Computed values

Formula & Space group & Functional & Bulk modulus [GPa] \\
\hline
KBeSb & P-6m2 & vdW-DF2 & 30 \\
TiCoCuAl & Pmmm & DFT (PBEsol) & 167 \\
PbAl$_{2}$S$_{4}$ & I422 & DFT (PBEsol) & 44 \\
BaLaCuO$_{4}$ & I4mm & DFT (PBEsol) & 135 \\
Cd$_{2}$MgS$_{2}$Te & Imm2 & PET-OMat-S+D3(BJ) (machine-learned potential) & 51 \\
Al8PAs5Sb2 & R3m & PET-OMAD-S+D3(BJ) (machine-learned potential) & 68 \\
Ca$_{2}$PtGaN & P4/mmm & hybrid DFT (HSE06) & 75 \\
Al4NPAs2 & P-4m2 & GFN1-xTB (tight binding) & 67 \\
SrGa$_{2}$Se$_{2}$Te$_{2}$ & Cccm & DFT (PBEsol) & 30 \\
InGaPBi & P3m1 & DFT (PBEsol) & 52 \\
Ba$_{2}$CN$_{2}$Cl$_{2}$ & C2/m & SG4 & 38 \\
BaRh3B2 & P6/mmm & PET-MAD-S 1.6 (machine-learned potential) & 175 \\